Simulation summary

Formula, Symmetry, System, Theory, Remark, Result
Li2HfBr6, "P-31m, No. 162", "nanosheet, thickness 1 layer", HSE06+D3, -, mean distance to the nearest neighbour 2.634 Å; height between the outermost atoms 3.010 Å; lattice constant a 6.681 Å
MgHfAs2, "R-3m, No. 166", -, r²SCAN, -, lattice constant a 3.847 Å; lattice constant c 19.22 Å; density 7.132 g/cm³; mean distance to the nearest neighbour 2.727 Å; shortest distance between two atoms 2.717 Å
La2RuNi3, R-3m, "Y substituting for La, 1 in 8", r²SCAN, -, lattice constant a 5.136 Å; lattice constant c 13.11 Å; mean distance from the doped site to its 16 nearest neighbours 3.059 Å; change in volume per atom -0.715 %
Co2NiCu, "I-4m2, No. 119", -, GGA-PBEsol, -, formation energy 0.1 eV/atom
Ga2GeSe, "I-42d, No. 122", -, HSE, -, formation energy -0.3 eV/atom
rhombohedral UCdO4, -, "Cd-site Ag, on 1 of 4 sublattice sites", mBEEF, -, net spin moment of the cell 1 μB; largest spin moment on one atom 0.453 μB
Sr2SnS3, C2/c, -, PET-MAD-S 1.6 (machine-learned potential), -, lowest optical phonon at the zone centre (negative if imaginary) -30.27 cm⁻¹
YZn2Al2, "I4/mmm, No. 139", "Al-site In, on 1 of 10 sublattice sites", OFR2, doubtful: it includes the strain energy of another functional's geometry, substitution energy 0.4 eV